DFT results

Ca2PbCl6 (space group P-31m) was studied in r2SCAN+D3(BJ), where its hole mass (harmonic mean over directions) equals 1.299 m_e, its shear modulus (Hill average) equals 9.14 GPa, its Young's modulus (Hill average) equals 23.45 GPa, its elastic constant C11 equals 47.82 GPa and its elastic constant C12 equals 14.11 GPa. C16H11BrO (space group P2_1/c) was studied in r2SCAN+D3(BJ) (remark: doubtful: the cell isn't fully relaxed), where its hole mass (harmonic mean over directions) equals 4.579 m_e.